At the HISS level, the Sc-Rh-Pt compound ScRhPt2 (space group P4/mmm) shows a Debye temperature from elastic wave velocities of 384.3 K. At the rVV10 level, titanium tin telluride (TiSn2Te6) (space group P-31m) (remark: doubtful: it relaxed to a cell whose proportions differ from the given one's by over 8%; without LO-TO splitting) shows an ω_max(Γ) of 203 cm^-1.